* stishovite (SiO2) (P4_2/mnm, tetragonal), substitutional P on the Si site, 1 in 8: r²SCAN a 4.213 angstrom, c lattice constant 2.693 angstrom, mean dopant-site bond length (CN = 6) 1.848 angstrom, change in average atomic volume 2.271 %
* inverse Heusler Mn2CoGe (F-43m, cubic), substitutional Mg on the Mn site (next to 4 Ge and 4 Mn), 12.5% Mg: r²SCAN electronic density of states near the Fermi level (within about 0.4 eV) 0.438 states/eV per atom, spin polarisation near the Fermi level -7.05 %, total spin magnetic moment of the cell 30.89 μ_B, maximum local spin moment 3.776 μ_B
* WAs2 (C2/m, monoclinic), (010) facet, 8.2 Å film: HSE (remark: doubtful: it includes the strain energy of another functional's geometry) surface energy 1.52 J m-2
* MnIr3Al2 (P-3m1, trigonal), (10-10) facet, 11.0 Å film: optB88-vdW (remark: doubtful: it includes the strain energy of another functional's geometry) surface energy 2.60 J m-2
* ScNbC2 (P6_3/mmc, hexagonal), substitutional W on the Sc site, 1 in 8: HSE substitution energy E_sub 0.56 eV
* Ta2V3Mo (R-3m, rhombohedral), neutral Ta antisite on the vanadium site, 24-atom cell, from the pure elements: r²SCAN+D3(BJ) energy of formation 0.56 eV
* CoPtZn2 (Fm-3m, cubic), (110) facet, 8.3 Å film: r²SCAN electronic density of states near the Fermi level (within about 0.2 eV) 0.382 states/eV per atom, maximum local spin moment 1.849 μ_B
* MgCd3Zn2O6 (Pm, monoclinic), neutral vacant Cd site (site 3 of 3), 24-atom cell: GGA-PBEsol total spin magnetic moment of the cell 1.961 μ_B, maximum local spin moment 0.419 μ_B